Relaxed structures from a DFT study of N on As's site at the perfect screw dislocation in GaAs (F-43m)

They can include metastable forms and reference structures, such as a clean host or a free molecule. Learned potentials proposed many of the starting structures, and made any amorphous part.

The defect in the dipole's cell (As287Ga288N), relaxed in r2SCAN:
576
Lattice="21.2493 -19.6576 2.0034 20.655 19.6576 -2.0062 0 0 16.0337" pbc="T T T"
Ga 30.11 10.225 -0.975
As 27.778 9.462 -0.756
Ga 13.838 6.898 -0.678
As 13.84 9.355 -0.748
As 25.468 6.181 -0.563
Ga 16.144 10.216 -0.611
Ga 23.124 10.262 -0.568
As 16.131 12.685 -0.59
Ga 25.429 13.558 -0.593
As 18.509 6.132 -0.504
Ga 20.821 6.969 -0.487
As 20.808 9.425 -0.53
As 23.112 12.719 -0.507
Ga 18.454 13.484 -0.478
Ga 18.54 3.677 -0.359
As 18.435 15.935 -0.324
Ga 20.732 16.789 -0.298
As 20.609 19.237 -0.061
Ga 40.653 0.4 -0.017
Ga 5.776 0.481 0.113
Ga 30.073 0.566 0.306
As 25.708 -3.655 0.388
Ga 14.123 -2.955 0.382
As 5.681 2.921 0.384
Ga 35.948 3.595 0.417
Ga 28.025 -2.809 0.478
As 33.703 2.615 0.561
Ga 7.998 3.694 0.621
As 11.853 -3.883 0.693
As 8.005 6.16 0.734
As 30.404 -6.946 0.843
Ga 11.812 -6.299 0.772
Ga 31.292 6.95 0.904
As 10.333 9.4 0.985
As 31.294 9.408 0.981
As 9.461 -6.975 1.118
Ga 10.326 6.94 1.064
Ga 32.708 -6.139 1.206
As 28.946 6.25 1.215
Ga 12.662 10.176 1.212
As 32.706 -3.658 1.295
As 12.726 2.787 1.331
Ga 28.959 3.828 1.293
Ga 26.616 10.278 1.292
As 15.015 6.098 1.374
Ga 24.304 6.999 1.449
As 17.314 9.402 1.414
As 24.295 9.455 1.421
As 26.615 12.741 1.364
Ga 14.976 13.455 1.43
Ga 7.037 -2.77 1.528
Ga 15.03 3.639 1.521
As 21.991 6.159 1.526
Ga 17.327 6.94 1.47
Ga 19.633 10.224 1.474
As 19.617 12.678 1.522
Ga 21.929 13.519 1.52
As 4.735 -3.64 1.584
Ga 35.044 -2.923 1.594
As 26.671 2.906 1.577
As 10.709 -0.567 1.662
As 19.712 2.857 1.683
Ga 22.016 3.703 1.666
As 21.893 15.972 1.678
As 34.913 -0.485 1.807
Ga 12.944 0.371 1.918
Ga 26.637 0.437 1.888
As 17.507 -0.449 2.024
As 24.363 -0.395 1.978
Ga 2.245 0.435 1.991
Ga 19.801 0.409 1.971
Ga 37.226 0.364 1.995
As 6.948 -0.335 2.096
As 19.984 -16.815 2.288
Ga 22.291 -15.961 2.302
As 22.201 -3.69 2.287
Ga 17.573 -2.902 2.275
Ga 24.504 -2.836 2.325
As 22.272 -13.507 2.442
As 19.923 -6.991 2.441
Ga 22.233 -6.145 2.445
As 15.271 -3.751 2.403
As 37.16 2.808 2.37
Ga 4.523 3.727 2.404
Ga 17.617 -12.755 2.488
Ga 24.586 -12.667 2.516
As 17.618 -10.294 2.54
As 24.588 -10.208 2.547
Ga 19.93 -9.449 2.49
Ga 15.281 -6.205 2.539
As 15.305 -13.596 2.589
As 26.909 -6.907 2.607
As 29.271 -3.632 2.615
Ga 10.61 -2.915 2.613
Ga 26.902 -9.363 2.68
As 9.172 3.011 2.723
Ga 32.499 3.602 2.702
Ga 12.968 -9.478 2.758
As 12.971 -7.028 2.773
Ga 29.239 -6.101 2.788
As 32.482 6.078 2.824
Ga 30.045 0.605 2.909
Ga 30.114 10.244 3.039
Ga 9.066 0.606 3.07
As 11.52 6.109 3.137
As 33.916 -7.031 3.201
Ga 8.289 -6.103 3.188
As 30.142 3.007 3.248
Ga 11.521 3.641 3.231
Ga 13.838 6.921 3.337
Ga 27.784 7.008 3.274
As 13.829 9.383 3.269
As 27.785 9.463 3.269
As 8.312 -3.631 3.363
Ga 31.568 -2.92 3.359
As 25.469 6.187 3.447
Ga 16.149 10.197 3.413
Ga 23.119 10.256 3.441
As 16.141 12.651 3.449
Ga 25.422 13.549 3.408
As 18.498 6.128 3.503
Ga 20.815 6.962 3.519
As 20.803 9.418 3.477
As 23.106 12.712 3.499
Ga 18.452 13.486 3.537
As 36.22 -3.752 3.58
Ga 3.539 -2.832 3.648
As 16.218 2.816 3.586
Ga 18.528 3.668 3.65
Ga 25.493 3.732 3.565
Ga 38.52 -2.904 3.699
As 23.19 2.89 3.689
As 18.424 15.94 3.688
Ga 20.724 16.793 3.719
As 38.45 -0.454 3.945
As 27.924 -0.335 3.879
As 3.363 -0.393 3.981
As 20.971 -0.42 3.997
Ga 16.268 0.376 3.968
Ga 23.252 0.44 3.965
Ga 33.898 0.374 4.011
Ga 40.74 0.402 3.998
As 20.629 19.241 3.994
As 13.938 -0.48 4.07
Ga 5.636 0.437 4.072
As 23.466 -16.774 4.283
Ga 18.812 -16.003 4.326
As 18.741 -3.726 4.293
Ga 21.041 -2.87 4.263
As 31.675 -0.576 4.308
Ga 18.763 -6.181 4.439
As 25.695 -3.639 4.392
Ga 14.079 -2.925 4.389
Ga 27.998 -2.769 4.449
As 5.701 2.906 4.393
Ga 35.99 3.627 4.442
As 18.796 -13.546 4.471
As 25.754 -13.477 4.527
Ga 21.107 -12.701 4.457
As 21.103 -10.243 4.497
Ga 23.417 -9.4 4.535
As 16.455 -7.024 4.527
As 23.411 -6.942 4.475
Ga 14.144 -12.769 4.636
Ga 16.457 -9.48 4.562
Ga 25.726 -6.098 4.566
As 33.687 2.778 4.627
Ga 28.069 -12.656 4.699
As 14.146 -10.316 4.71
As 28.072 -10.204 4.706
As 11.744 -3.663 4.679
Ga 7.991 3.832 4.68
Ga 11.76 -6.149 4.773
As 7.983 6.255 4.757
Ga 30.398 -9.424 4.937
As 30.41 -6.97 4.855
Ga 31.289 6.923 4.899
As 10.337 9.414 4.995
As 31.293 9.387 4.981
As 9.452 -6.949 5.136
Ga 10.33 6.956 5.071
Ga 32.762 -6.3 5.202
As 28.966 6.157 5.235
As 32.805 -3.886 5.282
Ga 28.964 3.692 5.348
Ga 12.663 10.187 5.255
Ga 26.605 10.287 5.298
As 12.718 2.737 5.371
As 15.01 6.079 5.381
As 17.315 9.391 5.437
As 24.291 9.449 5.43
As 26.598 12.739 5.374
Ga 7.054 -2.812 5.505
Ga 15.027 3.613 5.539
As 21.987 6.159 5.533
Ga 17.324 6.929 5.488
Ga 24.299 6.992 5.46
Ga 19.634 10.22 5.483
As 19.623 12.677 5.532
Ga 14.978 13.453 5.454
Ga 21.936 13.522 5.53
As 4.738 -3.654 5.586
Ga 35.071 -2.952 5.597
As 26.647 2.922 5.587
Ga 9.025 0.554 5.678
As 19.712 2.857 5.686
Ga 22.017 3.705 5.671
As 21.902 15.978 5.686
As 35.133 -0.502 5.922
Ga 19.789 0.406 5.947
Ga 26.752 0.483 5.862
As 17.505 -0.458 5.972
As 6.812 -0.39 6.028
As 24.447 -0.379 5.988
Ga 37.375 0.378 6.013
Ga 12.848 0.33 6.133
Ga 2.268 0.438 6.05
As 20.001 -16.809 6.291
Ga 22.302 -15.96 6.308
As 22.213 -3.68 6.305
Ga 17.564 -2.907 6.269
Ga 24.518 -2.822 6.343
As 22.283 -13.505 6.449
As 15.264 -3.761 6.384
As 37.196 2.811 6.381
Ga 4.525 3.73 6.388
Ga 17.629 -12.735 6.5
Ga 24.594 -12.663 6.526
Ga 19.937 -9.437 6.503
As 19.929 -6.981 6.456
Ga 15.278 -6.216 6.532
Ga 22.241 -6.136 6.458
As 15.317 -13.572 6.606
As 17.624 -10.278 6.555
As 24.587 -10.209 6.554
As 26.9 -6.928 6.609
As 29.227 -3.653 6.591
Ga 12.963 -9.487 6.73
Ga 26.905 -9.386 6.682
As 12.961 -7.031 6.719
As 9.164 2.87 6.656
Ga 29.22 -6.11 6.784
Ga 10.608 -3.016 6.826
Ga 32.436 3.632 6.78
As 32.466 6.095 6.848
As 31.664 -0.595 6.907
Ga 30.114 10.215 7.048
As 10.69 -0.589 7.083
As 11.505 6.106 7.141
Ga 8.269 -6.114 7.211
Ga 31.565 -3.019 7.167
Ga 11.475 3.642 7.206
As 33.912 -7.019 7.272
As 30.129 2.865 7.333
Ga 13.837 6.896 7.343
Ga 27.779 7.014 7.251
As 13.841 9.352 7.275
As 27.779 9.461 7.261
As 8.27 -3.654 7.403
Ga 16.147 10.205 7.431
Ga 23.124 10.261 7.45
Ga 25.428 13.557 7.424
As 18.509 6.13 7.515
As 25.471 6.18 7.455
Ga 20.822 6.967 7.531
As 20.809 9.423 7.489
As 16.136 12.669 7.479
As 23.112 12.718 7.51
Ga 18.455 13.48 7.547
As 36.214 -3.754 7.61
As 16.242 2.819 7.603
Ga 25.491 3.725 7.604
Ga 38.512 -2.906 7.719
Ga 3.551 -2.824 7.654
As 23.183 2.89 7.697
Ga 18.542 3.676 7.659
As 18.429 15.931 7.695
Ga 20.724 16.789 7.728
Ga 33.811 0.322 7.892
Ga 23.243 0.439 7.947
As 38.445 -0.46 8.012
As 3.458 -0.381 8.017
As 20.944 -0.415 7.994
As 27.798 -0.387 7.966
Ga 16.429 0.382 7.971
Ga 40.723 0.403 8.042
As 20.605 19.234 8.017
As 14.186 -0.504 8.057
Ga 5.768 0.481 8.137
As 23.468 -16.768 8.298
Ga 18.837 -15.989 8.334
As 18.726 -3.718 8.299
Ga 21.028 -2.865 8.268
Ga 30.01 0.55 8.312
Ga 18.753 -6.175 8.448
As 25.705 -3.654 8.406
Ga 14.123 -2.956 8.399
As 5.679 2.923 8.404
Ga 35.99 3.605 8.444
As 18.808 -13.537 8.478
As 25.762 -13.471 8.539
Ga 21.117 -12.695 8.462
As 21.109 -10.24 8.506
Ga 23.421 -9.4 8.545
As 16.441 -7.015 8.538
As 23.414 -6.945 8.486
Ga 28.02 -2.807 8.491
Ga 14.136 -12.753 8.649
Ga 16.448 -9.473 8.573
Ga 25.729 -6.108 8.574
As 33.684 2.724 8.613
Ga 7.997 3.698 8.639
Ga 28.069 -12.629 8.743
As 14.127 -10.289 8.719
As 28.076 -10.179 8.732
As 11.853 -3.884 8.71
Ga 11.812 -6.301 8.789
As 8.006 6.166 8.752
Ga 30.409 -9.405 8.948
As 30.406 -6.941 8.858
Ga 31.303 6.922 8.936
As 10.336 9.411 9.002
As 31.3 9.389 9.004
As 9.463 -6.982 9.136
Ga 10.327 6.947 9.082
Ga 32.713 -6.133 9.217
As 28.948 6.248 9.235
Ga 12.665 10.188 9.23
As 32.709 -3.651 9.313
As 12.725 2.786 9.348
Ga 28.964 3.827 9.312
Ga 26.618 10.276 9.309
As 15.016 6.096 9.393
As 17.32 9.391 9.445
As 24.297 9.454 9.438
As 26.616 12.738 9.38
Ga 7.037 -2.77 9.546
Ga 15.03 3.637 9.539
As 21.993 6.157 9.543
Ga 17.329 6.932 9.494
Ga 24.306 6.997 9.467
Ga 19.636 10.222 9.494
As 19.621 12.677 9.544
Ga 14.959 13.509 9.478
Ga 21.932 13.516 9.539
As 4.735 -3.64 9.602
Ga 35.049 -2.917 9.612
As 26.675 2.906 9.6
As 10.708 -0.568 9.677
As 19.714 2.855 9.7
Ga 22.018 3.701 9.685
As 21.892 15.968 9.698
Ga 12.943 0.37 9.935
Ga 26.635 0.438 9.927
As 17.507 -0.451 10.042
As 34.903 -0.49 9.995
As 24.362 -0.393 10.008
Ga 2.241 0.436 10.039
Ga 19.802 0.407 9.99
Ga 37.215 0.364 10.016
As 6.948 -0.334 10.115
As 20.004 -16.805 10.307
Ga 22.305 -15.951 10.323
As 22.202 -3.688 10.306
Ga 17.572 -2.903 10.293
Ga 24.505 -2.834 10.345
As 15.271 -3.753 10.421
As 37.166 2.808 10.402
Ga 4.525 3.732 10.426
As 22.283 -13.497 10.46
Ga 17.626 -12.745 10.506
Ga 24.594 -12.659 10.535
Ga 19.933 -9.444 10.509
As 19.924 -6.987 10.459
Ga 22.234 -6.142 10.463
As 15.312 -13.588 10.604
As 17.62 -10.286 10.559
As 24.595 -10.2 10.565
As 26.918 -6.899 10.624
Ga 15.281 -6.208 10.556
As 29.281 -3.621 10.63
Ga 10.611 -2.916 10.629
Ga 26.909 -9.355 10.698
As 9.172 3.014 10.74
Ga 12.968 -9.483 10.775
As 12.97 -7.032 10.79
Ga 29.249 -6.087 10.805
Ga 32.509 3.557 10.782
Ga 30.084 0.605 10.915
As 32.497 6.045 10.866
Ga 9.069 0.608 11.085
Ga 30.117 10.238 11.056
As 33.92 -7.014 11.218
Ga 8.29 -6.106 11.204
Ga 11.522 3.644 11.247
As 11.521 6.113 11.153
As 30.142 3.004 11.272
Ga 27.786 7.005 11.294
As 13.829 9.388 11.284
As 27.786 9.461 11.287
As 8.313 -3.634 11.378
Ga 31.581 -2.911 11.385
Ga 13.839 6.924 11.353
Ga 16.146 10.206 11.43
Ga 25.426 13.547 11.424
As 18.502 6.12 11.522
As 25.471 6.187 11.466
Ga 20.816 6.96 11.537
As 20.807 9.416 11.495
Ga 23.122 10.254 11.458
As 16.139 12.668 11.465
As 23.111 12.709 11.516
As 16.218 2.814 11.603
Ga 25.497 3.732 11.586
Ga 18.454 13.496 11.554
As 36.178 -3.671 11.654
Ga 38.497 -2.905 11.706
Ga 3.538 -2.834 11.667
As 23.192 2.89 11.708
Ga 18.529 3.663 11.668
As 18.412 15.948 11.701
Ga 20.715 16.786 11.734
As 27.959 -0.335 11.904
As 38.336 -0.47 12.017
As 3.372 -0.395 12.011
As 20.97 -0.42 12.018
Ga 16.266 0.374 11.985
Ga 23.252 0.441 11.991
As 20.612 19.234 12.01
As 13.937 -0.481 12.086
Ga 5.642 0.439 12.094
Ga 40.657 0.395 12.06
As 23.467 -16.771 12.308
Ga 18.816 -16 12.34
As 18.74 -3.726 12.311
Ga 21.041 -2.87 12.282
As 31.754 -0.568 12.329
Ga 34.076 0.243 12.333
As 25.701 -3.636 12.41
Ga 14.078 -2.927 12.406
As 5.703 2.908 12.412
As 18.799 -13.544 12.489
As 25.76 -13.47 12.546
Ga 21.11 -12.699 12.473
As 21.105 -10.241 12.515
As 16.454 -7.026 12.546
As 23.414 -6.94 12.493
Ga 18.762 -6.181 12.458
Ga 28.006 -2.77 12.468
Ga 35.984 3.635 12.477
Ga 16.457 -9.482 12.582
Ga 23.419 -9.398 12.551
Ga 25.73 -6.096 12.582
Ga 14.146 -12.773 12.656
Ga 28.076 -12.643 12.717
As 14.146 -10.319 12.729
As 28.086 -10.186 12.724
As 11.744 -3.664 12.696
As 33.718 2.71 12.708
Ga 7.993 3.835 12.697
Ga 11.76 -6.15 12.79
As 7.986 6.259 12.774
As 30.44 -6.928 12.872
Ga 31.294 6.918 12.922
Ga 30.416 -9.393 12.954
As 10.34 9.424 13.011
As 31.293 9.384 13
Ga 10.332 6.963 13.086
As 9.453 -6.954 13.152
Ga 32.802 -6.233 13.218
As 32.885 -3.796 13.3
As 28.969 6.154 13.255
Ga 12.665 10.199 13.267
Ga 26.605 10.287 13.315
As 12.719 2.737 13.386
Ga 28.969 3.688 13.375
As 15.011 6.079 13.396
As 17.319 9.389 13.445
As 24.292 9.45 13.447
As 26.6 12.739 13.391
Ga 14.952 13.522 13.429
Ga 7.058 -2.812 13.519
Ga 17.325 6.927 13.501
Ga 24.299 6.993 13.477
Ga 19.636 10.222 13.497
As 19.626 12.679 13.545
Ga 21.939 13.52 13.544
As 4.743 -3.657 13.601
As 26.652 2.919 13.607
Ga 15.028 3.613 13.554
As 21.987 6.159 13.55
Ga 35.086 -2.57 13.654
Ga 9.033 0.555 13.692
As 19.712 2.855 13.704
Ga 22.016 3.706 13.688
As 21.905 15.975 13.696
N 35.096 -0.507 13.907
Ga 26.776 0.479 13.885
As 17.502 -0.458 13.989
As 6.824 -0.391 14.044
As 24.462 -0.378 14.008
Ga 36.976 0.222 14.021
Ga 19.785 0.405 13.965
Ga 12.85 0.33 14.15
Ga 2.256 0.437 14.066
As 19.981 -16.817 14.314
Ga 22.29 -15.968 14.33
As 22.215 -3.68 14.322
Ga 17.563 -2.907 14.286
As 15.263 -3.761 14.401
Ga 24.52 -2.821 14.36
As 37.115 2.713 14.404
Ga 4.522 3.727 14.406
As 22.276 -13.512 14.468
Ga 17.629 -12.741 14.52
Ga 24.589 -12.667 14.544
Ga 19.936 -9.441 14.521
As 19.93 -6.983 14.473
Ga 22.242 -6.137 14.475
As 15.316 -13.57 14.628
As 17.624 -10.283 14.574
As 24.587 -10.211 14.571
As 26.904 -6.928 14.625
Ga 15.278 -6.216 14.55
As 29.231 -3.654 14.611
Ga 12.962 -9.487 14.748
Ga 26.906 -9.386 14.699
As 12.96 -7.031 14.736
As 9.167 2.871 14.671
Ga 29.225 -6.109 14.802
Ga 10.609 -3.015 14.843
Ga 32.469 3.632 14.826
As 31.713 -0.607 14.873
As 32.47 6.096 14.871
As 10.693 -0.589 15.101
Ga 8.269 -6.111 15.225
Ga 31.572 -3.029 15.172
Ga 11.477 3.643 15.221
As 11.506 6.107 15.155
As 33.909 -7.001 15.286
Ga 27.777 7.015 15.266
As 8.271 -3.653 15.418
As 30.148 2.875 15.355
As 36.191 -3.653 15.586
Ga 34.002 0.143 15.575
As 16.242 2.82 15.619
Ga 25.488 3.725 15.618
Ga 38.513 -2.894 15.745
Ga 3.554 -2.827 15.665
As 23.181 2.89 15.712
As 38.341 -0.457 15.965
As 3.469 -0.384 16.019
As 20.942 -0.415 16.009
As 27.849 -0.385 15.979
Ga 16.429 0.383 15.988
Ga 23.242 0.439 15.959
As 14.187 -0.503 16.074
As 23.462 -16.771 16.316
As 18.726 -3.719 16.316
Ga 21.028 -2.865 16.284
Ga 18.776 -16.059 16.351
As 18.777 -13.587 16.496
Ga 21.092 -12.725 16.479
As 21.097 -10.261 16.522
As 23.411 -6.953 16.502
Ga 18.754 -6.175 16.465
As 25.758 -13.475 16.556
Ga 16.448 -9.473 16.591
Ga 23.412 -9.412 16.56
As 16.442 -7.015 16.555
Ga 25.727 -6.111 16.589
Ga 14.135 -12.748 16.673
As 14.127 -10.285 16.737
As 28.074 -10.183 16.749
Ga 28.067 -12.632 16.761
Ga 30.408 -9.41 16.967
